Calculated properties

intermediate species in Y–O bond rupture via HCl attack on YCl₂(H₂O)-OY(OH)₂(H₂O) (a molecular model of Y₂O₃) in aqueous medium, 3 further explicit waters, etchant at 1 mol/L, its parts already together, a path on which the metal first binds the new group; at this point: with the bond whole and a new group other than water on the metal by ωB97M-V/SMD//B3LYP-D4 → Wiberg bond index of the Y–O bond to the leaving group 0.42, intrinsic atomic orbital (IAO) charge on the Y center 1.09 e, IAO charge on the leaving O -0.82 e